{"formula": "Ge2Ga2O5", "sg": "P-3m1", "xc": "DFT-r2SCAN", "theoretical band gap [eV]": 0.9}
{"formula": "PbMg2Se3", "sg": "P-3m1, #164", "xc": "DFT-PBE", "theoretical smallest direct gap [eV]": 1.255}
{"formula": "NaCuH2S2", "sg": "Pccm, #49", "xc": "HSE03", "theoretical band gap [eV]": 2.8}
{"formula": "Cs2CdS2O6", "sg": "R-3m", "case": "on the lattice of Cs2CdSe2O6", "xc": "DFT-PBEsol", "theoretical smallest direct gap [eV]": 2.787}